Computed values

Formula & Symmetry & Case & observed & Functional & Remark & Result \\
\hline
InGaAs2 & P1 & neutral As vacancy (site 3 of 6), 24-atom cell & - & SCAN & - & calculated E_gap (HOMO-LUMO) 0.000 eV \\
Pd5Sr & P6/mmm & - & - & DFT (PBE) & - & DOS within ~0.4 eV of EF 0.885 states/eV per atom \\
NbPS & Immm & - & - & DFT (PBE) & - & DOS within ~0.2 eV of EF 0.605 states/eV per atom \\
MoW2Nb2S10 & Cm & - & - & r²SCAN+D3(BJ) & - & formation energy per atom -1.12 eV atom⁻¹ \\
cinnabar mercury telluride & P3121 & Se at the Te position, substituted fraction x = 1/12 & - & DFT (PBEsol) & - & unit-cell parameter a 4.499 Å; lattice parameter c 10.15 Å; average distance from the dopant site to its 4 nearest neighbors 2.812 Å; ΔV_atom/V_atom -1.174 % \\
Zr3HfO8 & I-42m & - & - & DFT (PBEsol) & - & mean atomic volume 11.0 Å3/atom \\
AlPO4 (aluminium phosphate) & I-4 & neutral Al monovacancy, 30-atom supercell at -1% (001) epitaxial strain & - & DFT (r2SCAN) & - & net spin magnetization integrated over the cell 3 Bohr magnetons; maximum spin magnetic moment on a single atom 0.452 Bohr magnetons \\
Ag3LiCl4 & C2/m & (100) facet, 6.4 Å thin film & - & DFT (PBE) & - & ionization potential 5.90 eV \\
PtNi2 & - & (001) film, about 12 Å thick ({110} on the underlying cubic axes) & - & DFT (PBEsol) & - & DOS within ~0.2 eV of EF 1.652 states/eV per atom; spin polarisation near the Fermi level -67.19 %; maximum spin magnetic moment on a single atom 0.819 Bohr magnetons \\
rock-salt HfN & Fm-3m & neutral Hf vacancy, 32-atom cell, Hf-rich & - & DFT (PBE) & doubtful & ΔEf 1.84 eV \\
TiTaNbC3 & I4mm & neutral C vacancy (next to 1 Nb, 1 Ta and 4 Ti), 30-atom cell, from the pure elements & - & DFT (PBE) & - & ΔEf 0.58 eV \\
Ga9Ta2Zr & C2/m & (100) facet, 6.9 Å thin film & - & DFT (PBEsol) & - & DOS within ~0.2 eV of EF 0.633 states/eV per atom \\
PbSn3S4 & Pm-3m & - & - & DFT (LDA) & - & calculated E_gap 0.00 eV \\
Al2PSb & R3m & (11-20) facet, 16.6 Å thin film & - & DFT (r2SCAN) & - & average distance from each atom to its closest neighbor 2.433 Å; vertical distance between the film's topmost and bottommost nuclei 15.51 Å; smallest interatomic separation 2.316 Å \\
ZnMnO2 & P-6m2 & (11-20) facet, 7.1 Å thin film & - & rigid-ion Morse (force field) & not the ground state & surface formation energy 0.98 J/m^2 \\
Cu2Th & - & slab model of the (10-11) surface, thickness ≈ 10 Å, Au substituted for the outermost Cu & - & DFT (PBEsol) & - & DOS within ~0.2 eV of EF 0.838 states/eV per atom \\
GaInSSe & - & two-dimensional crystal & - & LAK & doubtful & ionization potential 6.13 eV \\
ZrO2 & P42/nmc & neutral Li interstitial, 24-atom cell & - & HSE03 & doubtful & net spin magnetization integrated over the cell 1 Bohr magnetons \\
NbHf2VC4 & Pmmm & - & - & SCAN & - & DOS within ~0.4 eV of EF 0.364 states/eV per atom \\
TiHfSi4 & Amm2 & (010) facet, 7.2 Å thin film & - & DFT (PBE) & - & average distance from each atom to its closest neighbor 2.498 Å; vertical distance between the film's topmost and bottommost nuclei 6.031 Å; smallest interatomic separation 2.371 Å \\
NiCoRuSi6 & Imm2 & - & - & DFT (LDA) & doubtful: it includes the strain energy of another functional's geometry & formation energy per atom -0.45 eV atom⁻¹ \\
Ta5WNb2C6 & Pm & - & - & DFT (PBE) & - & DOS within ~0.4 eV of EF 0.324 states/eV per atom; enthalpy of mixing ΔH_mix from the R3m end members Ta3NbC3 and W3NbC3 22.00 meV atom⁻¹ \\
HfFe2SrO6 & R3 & neutral Sr monovacancy, 40-atom cell, chemical potentials of the pure elements & - & DFT (r2SCAN) & - & ΔEf 8.01 eV \\
4H-tin disulfide & - & two-dimensional crystal, 2-layer slab & SnS2 (P-3m1): electron affinity = 4.16 eV (single crystal, 300 K, slight surface contamination, possible band bending, XPS and IPES) & HSE06@PBE & - & electron affinity 5.03 eV \\